Q: What does SCAN give for InGa3PAs3 (space group Pmm2) (on the lattice of InGa3PSb3)?
A: The calculated band gap is 0.0 eV.

Task: estimate the GGA-PBEsol result for PdAu<sub>2</sub> (space group C2/m, no. 12).
Answer: calculated band gap 0.0 eV

Task: estimate the PBEsol+D3(BJ) result for C<sub>5</sub>H<sub>9</sub>NO<sub>6</sub>S (space group P-1, no. 2) (+3% uniaxial strain along [001], other dimensions held).
Answer: calculated band gap 3.1 eV

Task: estimate the HSE result for Ir<sub>3</sub>Rh<sub>3</sub>Al<sub>2</sub> (space group Pmmm, no. 47).
Answer: calculated band gap 0.0 eV

Q: What does HISS give for Sn<sub>5</sub>C<sub>4</sub>O (space group R-3m, no. 166)?
A: The calculated band gap is 0.0 eV.

Task: estimate the vdW-DF result for Zr<sub>2</sub>CoZn (space group P4/mmm, no. 123) (remark: not the ground state; doubtful).
Answer: calculated band gap 0.0 eV

Q: What does HSE give for Pb<sub>2</sub>SnS<sub>3</sub> (space group Pmmn, no. 59) (+0.5% biaxial strain in the (001) plane)?
A: The calculated band gap is 1.2 eV.

Q: What does HSE give for Mg<sub>2</sub>CuInSe<sub>4</sub> (space group P1, no. 1) (P1 order with 54% unlike pairs)?
A: The calculated band gap is 0.9 eV.

Task: estimate the MS0 result for TiCo<sub>2</sub>Al<sub>2</sub> (space group R3m, no. 160) (-3% uniaxial strain along [0001], other dimensions held).
Answer: calculated band gap 0.0 eV

Task: estimate the DD-RSH-CAM result for ScB<sub>4</sub>Sb<sub>5</sub> (space group I-4, no. 82).
Answer: calculated band gap 1.0 eV

Q: What does r²SCAN+D3(BJ) give for Sc<sub>4</sub>ZrLi<sub>5</sub> (space group P4/mmm, no. 123)?
A: The calculated band gap is 0.0 eV.

Q: What does HSEsol give for Sc<sub>2</sub>BiSbO<sub>6</sub> (space group R3, no. 146)?
A: The calculated band gap is 4.2 eV.

Q: What does HSEsol+SOC give for TaRh (space group Pmma, no. 51)?
A: The calculated band gap is 0.0 eV.
Measurements on TaRh (phase not stated) find a band gap of 0 eV (a metal, no gap).

Q: What does HSE06+D3 give for CSe<sub>2</sub> (space group P4<sub>2</sub>/mnm, no. 136) (at 0.5 GPa, started as P41212)?
A: The calculated band gap is 2.8 eV.

Task: estimate the HSE result for wurtz-stannite MgCu<sub>2</sub>SiS<sub>4</sub> (+1.5% biaxial strain in the (100) plane, other dimensions held).
Answer: calculated band gap 3.0 eV
Experiment gives unstrained MgCu2SiS4 (orthorhombic, Pmn21) a band gap of 3.2 eV.

Task: estimate the HSE result for ZrTi3C2Se2 (space group P3m1).
Answer: calculated band gap 0.0 eV

Q: What does PBEsol+DMFT give for NiAl<sub>4</sub> (space group I4/m, no. 87) (-1.2% biaxial strain in the (001) plane)?
A: The calculated band gap is 0.0 eV.

Task: estimate the vdW-DF3-opt2 result for Pt<sub>2</sub>BiN<sub>3</sub> (space group P2<sub>1</sub>, no. 4).
Answer: calculated band gap 0.0 eV

Task: estimate the DFT-LDA result for InGaSc<sub>5</sub>Sb<sub>7</sub> (space group R3m, no. 160).
Answer: calculated band gap 0.2 eV

Task: estimate the DFT-LDA result for Fr<sub>2</sub>NiH<sub>4</sub> (space group I4/mmm, no. 139).
Answer: calculated band gap 0.9 eV

Q: What does v2-sregTM give for SnHg<sub>3</sub>S<sub>4</sub> (space group P-43m, no. 215) (+2% biaxial strain in the (001) plane, other dimensions held)?
A: The calculated band gap is 0.5 eV.

Q: What does r²SCAN give for AgNi6Au (space group P4/mmm)?
A: The calculated band gap is 0.0 eV.

Task: estimate the HSE result for AgAlSnSe<sub>4</sub> (space group I-4, no. 82).
Answer: calculated band gap 2.2 eV
As measured, AgAlSnSe4 (tetragonal) has a band gap of 1.85 eV.

Task: estimate the HISS result for Co4Ge (space group C2/c) (spins ferromagnetic).
Answer: calculated band gap 0.0 eV